DFT results

| Formula | Method | Remark | Schottky barrier height for electrons [eV] | Schottky barrier height for holes [eV] |
|---|---|---|---|---|
| Zr$_{2}$InN(0001) deposited on HoN(100) | r2SCAN+rVV10 with HSE06 band edges | this method failed a lab check: a barrier's change between two metals on one substrate; 4f levels left out | -0.487 | 1.32 |